compound	symmetry	theory	result
manganese iron cobalt boride (MnFeCo2B2)	Fmm2, no. 42	r²SCAN	net spin moment 1.30 μB/atom
Mg2PoTe	Pna21	r2SCAN+rVV10	mean atomic volume 34.9 A^3/atom